Formula	System	Functional	Remark	Quadrupole coupling C_Q of ¹⁷O [MHz]
InGaZnO4 (amorphous)	O atom (bonded to 1 In, 1 Ga and 1 Zn; to 1 In, 1 Ga and 2 Zn without the defect; 2.64 Å from the defect) at an O vacancy (charge 0; the missing O was bonded to 1 In, 1 Ga and 1 Zn; nearest metals Zn at 1.6 Å, Ga at 1.9 Å, In at 1.9 Å, Ga at 2.6 Å and Ga at 3.0 Å)	HSE06 on r2SCAN geometries	such values missed their lab check; a learned potential made the glass; the sign means little, as η is near 1	3.38